Calculations on CuGaP₂Cl₄ in Ccce with r2SCAN+rVV10 yield a center-to-center distance between adjacent layers in the bulk of 6.24 Å and a min. interlayer contact length of 3.50 Å.

Calculations on AgS₄ in C2/m with r2SCAN+rVV10 yield a center-to-center distance between adjacent layers in the bulk of 3.80 Å and a min. interlayer contact length of 3.20 Å.